Simulation summary

| crystal | system | method | remark | spin-up minus spin-down s-electron count in the atomic PAW sphere [electrons] | p-orbital spin population in the atom's PAW sphere [electrons] | d-projected spin population within the atomic PAW sphere [electrons] |
|---|---|---|---|---|---|---|
| amorphous Ga-Zn mixed oxide with a molar Ga-to-Zn ratio of 5:1 | Ga atom (neighbours O at 1.82, 1.86 and 1.88 Å; nearest metal Ga at 2.67 Å; 2.57 Å from the defect) with the most spin in its sphere at an O vacancy holding one H (charge 0; as H on metal; the missing O was bonded to 2 Ga and 1 Zn; nearest metals Ga at 1.8 Å, Zn at 2.0 Å, Ga at 2.2 Å, Ga at 2.6 Å and Ga at 2.8 Å) | HSE06 on r²SCAN geometries | a learned potential made the glass; it may ionize in a larger cell; this form is never the stable one in HSE06 | 0.092 | 0.087 | 0.018 |